Simulation summary

The reaction Si2H6(g) → SiH3* + SiH3* (dissociative adsorption; the two halves go to the two atoms of one dimer) at whichever two nearby dimer atoms give the lowest path (bare Si and bare Si) on clean silicon (001) surface with a 2×1 reconstruction (surface cell area 2.36 nm²) was studied in transition-state theory on rev-vdW-DF2//r²SCAN+rVV10 (remark: r2SCAN+rVV10 missed its lab check on barriers; a lower path may exist), where its log10 of the gas-surface reaction rate in s⁻¹ per free site at a reactant gas pressure of 1 Torr and 400 °C equals 1.1, its log10 of the gas-surface reaction rate in s⁻¹ per free site at a reactant gas pressure of 1 Torr and 600 °C equals 1.4, its log10 of the gas-surface reaction rate in s⁻¹ per free site at a reactant gas pressure of 1 Torr and 800 °C equals 1.6, its log10 of the gas-surface reaction rate in s⁻¹ per free site at a reactant gas pressure of 1 Torr and 1000 °C equals 1.7, its log10 k (s⁻¹) for barrier crossing from the adsorbed state, 400 °C equals 7.6 and its log10 k (s⁻¹) for barrier crossing from the adsorbed state, 600 °C equals 8.7.

The etch step (*O)3SiF + CF4(g) → (*O)2SiF2 + *OCF3 (CF4 breaking the Si-O back bond) on α-cristobalite SiO2(101) surface with a coverage of 4.9 F/nm² (1.63 nm² supercell) was studied in transition-state theory on HSE06-D3(BJ)//r²SCAN+rVV10 (remark: r2SCAN+rVV10 missed its lab check on barriers), where its log₁₀[r(1 Torr, 25 °C)/s⁻¹] for reaction from the gas phase (r per free site) equals -58.7, its log₁₀[r(1 Torr, 250 °C)/s⁻¹] for reaction from the gas phase (r per free site) equals -32.5, its log₁₀[r(1 Torr, 600 °C)/s⁻¹] for reaction from the gas phase (r per free site) equals -18.3 and its log₁₀ of the surface reaction rate constant k (s⁻¹) from the adsorbed state at 25 °C equals -50.6.

The reaction Si2H6(g) → Si2H5* + H* (dissociative adsorption) at the two atoms of one dimer (bare Si and bare Si) on Si0.5Ge0.5(001)-(2×1), clean surface (surface cell area 2.46 nm²) was studied in transition-state theory on HSE06-D3(BJ)//r²SCAN+rVV10 (remark: r2SCAN+rVV10 missed its lab check on barriers; one random arrangement of the alloy), where its log10 of the gas-surface reaction rate in s⁻¹ per free site at a reactant gas pressure of 1 Torr and 600 °C equals 4.0, its log10 of the gas-surface reaction rate in s⁻¹ per free site at a reactant gas pressure of 1 Torr and 800 °C equals 3.7, its log10 of the gas-surface reaction rate in s⁻¹ per free site at a reactant gas pressure of 1 Torr and 1000 °C equals 3.4, its log10 k (s⁻¹) for barrier crossing from the adsorbed state, 400 °C equals 9.6, its log10 k (s⁻¹) for barrier crossing from the adsorbed state, 600 °C equals 10.1 and its log10 k (s⁻¹) for barrier crossing from the adsorbed state, 800 °C equals 10.5.

The reaction AsH3(g) → AsH2* + H* (dissociative adsorption) at two bonded surface atoms (bare Ge and bare Ge) on otherwise H-covered Ge(110) (1.36 nm² cell) was studied in transition-state theory on rev-vdW-DF2//r²SCAN+rVV10 (remark: r2SCAN+rVV10 missed its lab check on barriers), where its log10 of the gas-surface reaction rate in s⁻¹ per free site at a reactant gas pressure of 1 Torr and 300 °C equals 0.2, its log10 of the gas-surface reaction rate in s⁻¹ per free site at a reactant gas pressure of 1 Torr and 400 °C equals 0.6, its log10 of the gas-surface reaction rate in s⁻¹ per free site at a reactant gas pressure of 1 Torr and 500 °C equals 0.8, its log10 k (s⁻¹) for barrier crossing from the adsorbed state, 300 °C equals 7.1, its log10 k (s⁻¹) for barrier crossing from the adsorbed state, 400 °C equals 7.9 and its log10 k (s⁻¹) for barrier crossing from the adsorbed state, 500 °C equals 8.5.

Within transition-state theory on HSE06-D3(BJ)//r²SCAN+rVV10, the reaction N-H* + SiH2Cl2 → N-SiHCl2* + H2 (first ligand exchange) on β-phase Si3N4(0001) at coverages of 6.0 NH2 nm⁻² and 6.0 NH nm⁻² (1.50 nm² surface cell) (remark: r2SCAN+rVV10 missed its lab check on barriers; other bonds change too) is found to have a log10 of the pseudo-first-order rate constant (s⁻¹) for reaction of a free site with the gas at 1 Torr and 100 °C of -6.1, a log10 of the pseudo-first-order rate constant (s⁻¹) for reaction of a free site with the gas at 1 Torr and 200 °C of -4.7, a log10 of the pseudo-first-order rate constant (s⁻¹) for reaction of a free site with the gas at 1 Torr and 300 °C of -3.8, a log10 of the pseudo-first-order rate constant (s⁻¹) for reaction of a free site with the gas at 1 Torr and 400 °C of -3.2, a log10 k for the surface reaction of the adsorbed reactant (k in s⁻¹, 100 °C) of -2.6 and a log10 k for the surface reaction of the adsorbed reactant (k in s⁻¹, 200 °C) of 0.5.